DFT results

DFT (PBEsol) run on W2MoReSeS7, freestanding sheet (remark: doubtful) finished: vacuum work function = 3.93 eV
DFT (PBEsol) run on NbSe2, sheet finished: vacuum work function = 5.58 eV
DFT (PBEsol) run on WTe2, freestanding sheet, biaxially strained in plane by -0.75% finished: vacuum work function = 4.37 eV
HSE06 hybrid DFT run on MoTe2, freestanding sheet (remark: doubtful: this k-mesh is coarse for a metal) finished: vacuum work function = 4.64 eV
DFT (PBEsol) run on SnMoSe4, freestanding sheet finished: vacuum work function = 5.38 eV
r2SCAN meta-GGA run on NbSSe, sheet, +1% biaxial strain in its plane (remark: doubtful) finished: vacuum work function = 6.01 eV
DFT (PBE) run on TaWS4, freestanding sheet, uniaxial strain of +0.75% in the sheet plane, transverse to the shortest primitive vector finished: vacuum work function = 5.82 eV
DFT (PBEsol) run on MoSeTe, freestanding sheet, biaxially strained in plane by +4.5% finished: vacuum work function = 4.90 eV